compound & case & theory & remark & O 1s binding energy shift without final-state effects, relative to the O average in the defect-free film [eV] & O 1s BE shift (initial state only, same atom, defective minus pristine) [eV] \\
\hline
low-density non-crystalline InGaZnO$_4$ (mass density 4.75 g/cm³) & O atom (bonded to 1 In, 1 Ga and 1 Zn; 2.91 Å from the defect) at an O vacancy holding two H (charge +2; as one H on metal and a hydroxyl; the missing O was bonded to 2 In, 1 Ga and 1 Zn; nearest metals Ga at 1.9 Å, In at 2.2 Å, In at 2.6 Å, Zn at 2.6 Å and Zn at 3.5 Å) & r2SCAN & not checked against measurements; a learned potential made the glass; without the cell's charged background, about 0.2 eV higher per unit of positive charge; with the core hole its sign may differ & 0.45 & 0.20 \\